Ir2RhSc4 (0001) surface in R-3m, #166, 21.9 Å thick by optB88-vdW (remark: doubtful: it includes the strain energy of another functional's geometry) -> surface energy 1.35 J/m2
AgCuSn (110) surface in F-43m, #216, 6.4 Å thick by HSE (remark: doubtful: it includes the strain energy of another functional's geometry) -> surface energy 0.79 J/m2